Simulation summary

Within r2SCAN+rVV10, the reaction Si-O + H2 → Si-H + H-O of one molecule with one Si-O bond in amorphous MgSiO3 (at one 1.62 Å bond picked for a low product, with the attacked Si bonded to 4 O, and the leaving O to 1 Si and 2 Mg at angles of 91° and 170° to the bond, in the product) (remark: a learned potential made the glass; other bonds change too) is found to have a Si(attacked)–O(leaving) distance of 3.18 Å, a distance of the molecule's attacking hydrogen atom from the attacked silicon atom of 1.49 Å, a H···H distance (attacking atom of the molecule to transferred atom) of 2.58 Å and an interatomic distance between the departing O and the migrating H of 0.97 Å.